DFT results

Al5CrHf in P4/mmm by r2SCAN meta-GGA => closest Cr–Al contact distance 2.52 Å, nearest-neighbour Al–Al distance 2.80 Å, closest Hf–Al contact distance 2.89 Å
Pd3CuAs in P21/m by r2SCAN meta-GGA => closest Pd–As contact distance 2.42 Å, closest Cu–As contact distance 2.45 Å
NiTi2As in P2_1/m by r2SCAN meta-GGA => closest Ni–As contact distance 2.36 Å, closest Ti–Ni contact distance 2.47 Å, closest Ti–As contact distance 2.59 Å
PaAu2K2Te4 in C2/m by r2SCAN+rVV10 => closest Au–Te contact distance 2.69 Å, closest Pa–Te contact distance 3.14 Å, closest K–Te contact distance 3.55 Å
AlLa6Se5 in C2/m by r2SCAN+rVV10 => closest La–Al contact distance 3.06 Å, closest La–Se contact distance 3.07 Å
Al2MnI6Cl2 in C2/m by r2SCAN+U+rVV10 => closest Al–Cl contact distance 2.18 Å, closest Al–I contact distance 2.49 Å, closest Mn–Cl contact distance 2.66 Å
RuMg2YbH8 in P-3m1 by r2SCAN meta-GGA => closest Ru–H contact distance 1.68 Å, closest Mg–H contact distance 1.90 Å, closest Yb–H contact distance 2.47 Å
TiWCr4 in F-43m by r2SCAN meta-GGA => nearest-neighbour Cr–Cr distance 2.40 Å, closest Ti–Cr contact distance 2.81 Å, closest W–Cr contact distance 2.81 Å
Al6PdY in P4/mmm by r2SCAN meta-GGA => nearest-neighbour Al–Al distance 2.48 Å, closest Pd–Al contact distance 2.54 Å, closest Y–Al contact distance 3.21 Å
Ba3YFe2O8 in P-3m1 by r2SCAN+U => closest Fe–O contact distance 1.78 Å, closest Y–O contact distance 2.23 Å, closest Ba–O contact distance 2.42 Å
Zn2AuLaGe in Imm2 by r2SCAN meta-GGA => closest Zn–Ge contact distance 2.47 Å, closest Au–Zn contact distance 2.57 Å, nearest-neighbour Zn–Zn distance 2.57 Å, closest La–Ge contact distance 3.28 Å
Be2Sn2AsP3 in C2 by r2SCAN meta-GGA => closest Be–P contact distance 2.19 Å, closest Be–As contact distance 2.28 Å, closest Sn–P contact distance 2.52 Å
C4H5BrN2S in Pca2_1 by r2SCAN+rVV10 => closest H–N contact distance 1.04 Å, closest C–H contact distance 1.08 Å, closest C–N contact distance 1.33 Å, closest C–S contact distance 1.66 Å, closest H–Br contact distance 2.16 Å
PdHo2Ge6 in Amm2 by r2SCAN meta-GGA => closest Pd–Ge contact distance 2.41 Å, nearest-neighbour Ge–Ge distance 2.47 Å, closest Ho–Ge contact distance 2.98 Å
Co2CrTi3 in Cmmm by r2SCAN meta-GGA => closest Ti–Co contact distance 2.60 Å, closest Ti–Cr contact distance 2.60 Å
Rb3HTe in Pm-3m by r2SCAN+rVV10 => closest Rb–H contact distance 2.77 Å, closest Rb–Te contact distance 3.92 Å
PtF5 in C2/c by r2SCAN+rVV10 => closest Pt–F contact distance 1.87 Å
TlKSb2O4 in C2 by r2SCAN meta-GGA => closest Sb–O contact distance 1.98 Å, closest Tl–O contact distance 2.63 Å, closest K–O contact distance 2.65 Å
Zn2Pt3Mn in P4/mmm by r2SCAN meta-GGA => closest Pt–Zn contact distance 2.66 Å, closest Mn–Pt contact distance 2.71 Å
YPd6Sb in P4/mmm by r2SCAN meta-GGA => nearest-neighbour Pd–Pd distance 2.82 Å, closest Pd–Sb contact distance 2.85 Å, closest Y–Pd contact distance 2.85 Å
ZrHfAs2 in P6_3mc by r2SCAN meta-GGA => closest Hf–As contact distance 2.65 Å, closest Zr–As contact distance 2.68 Å
IrRaF6 in R-3 by r2SCAN meta-GGA => closest Ir–F contact distance 1.95 Å, closest Ra–F contact distance 2.87 Å
VTi2Zr in P4/mmm by r2SCAN meta-GGA => closest Ti–V contact distance 2.75 Å, closest Zr–Ti contact distance 3.02 Å
Rb2TlAlO4 in I-4 by r2SCAN meta-GGA => closest Al–O contact distance 1.77 Å, closest Tl–O contact distance 2.14 Å, closest Rb–O contact distance 2.78 Å